Calculated properties

crystal  space group  system  method  remark  result
AgMnSc2C  P4/mmm  -  PBEsol  -  bulk modulus B_0 116 GPa
Sr6STeSe4  C2/m  fixed Ba6STeSe4 cell  r²SCAN  -  static dielectric constant 20.7
cubic dicalcium stannide  -  -  PBEsol  -  volume per atom 34.7 Å^3/atom
Pt5Rh  Cmmm  -  r²SCAN  without LO-TO splitting  ω_max(Γ) 198 cm⁻¹
FeMn2B2  Cmmm  -  MGGAC  -  DOS within ~0.2 eV of E_F 0.427 states/eV per atom; DOS spin polarization near E_F -8.23 %; largest atomic spin magnetic moment 2.632 μ_B
Bi2O2Se  I4/mmm  +1% uniaxial strain along [100], other dimensions held  PBEsol  -  elastic strain energy 0.916 meV/atom; uniaxial stress (tension positive) 1.600 GPa
Cu3ZnGa2  P4/mmm  -  PBEsol  -  ρλ product along [001] 12.32 10⁻¹⁶ Ω m²
GaZr4O2S  P-6m2  -  HSE06  -  formation energy -1.73 eV atom⁻¹
NiPtRhW  I-4m2  -  PBEsol  without LO-TO splitting  ω_max(Γ) 231 cm⁻¹
GaNbO4 (gallium niobate)  F-43m  -0.75% uniaxial deformation along [110]  HSE06+BSE  -  binding energy E_b of the lowest-energy direct exciton 2.550 eV; excitation energy of the lowest-lying bright excitonic state 4.267 eV; BSE refractive index at 589 nm 1.678
Pt2Mo-type Ni2Mo  -  -  PBEsol  -  e-ph coupling constant 0.360; mean free path l_e of conduction electrons at 300 K 5.873 nm
GaAu2BS4  I-4  -  mTASK  -  effective mass of electrons 0.18 m₀
FeYB2O6  R-3  -  HSE06  not the ground state; without LO-TO splitting  ω_max(Γ) 1258 cm⁻¹
In5As3O3  Pmm2  -  r²SCAN  -  highest Γ-point phonon frequency of the simulation cell 787.2 cm⁻¹
CaZnGeS4  I-4  -  DD-RSH-CAM  -  computed direct band gap 3.705 eV
Zn2SrF6  P-31m  +2% [1-100] uniaxial strain, lateral dimensions fixed  r²SCAN  -  lowest zone-centre optic mode frequency (negative when imaginary) 96.00 cm⁻¹; ⟨ε_∞⟩ 2.172; directionally averaged long-wavelength refractive index 1.474